With r2SCAN, we obtain for a Ga dangling bond (backed by three N) with added S near the interface of SiO2 on the polar faces of GaN (0.7 Å into the GaN from interface 1, the Ga face, (0001), of GaN against SiO2) (remark: one site in one model; the site was built around H, so may be tight; a lower structure may be missing; the passivant also bonds to other atoms; not checked against measurements) a passivation reaction energy (negative if exothermic) exchanging atoms with orthorhombic S8 (Fermi level at mid-gap of GaN) of 0.08 eV and a passivation reaction energy (negative if exothermic) from H2S, releasing H2 (Fermi level at mid-gap of GaN) of 0.37 eV.